DFT results

r²SCAN+rVV10 predicts that the (11-20) surface of MoMnGaC (space group P-3m1) (5.9 Å film) has an average DOS within approximately ±0.2 eV of the Fermi level of 0.559 states/eV per atom, a spin polarization around the Fermi energy of -8.87 % and a highest spin magnetic moment among all atomic sites of 3.121 μ_B.

DFT-HSE06 gives the (001) facet of monoclinic As4 Fe1 (space group C2/m) (9.3 Å film) (remark: doubtful) a WF of 5.0 eV.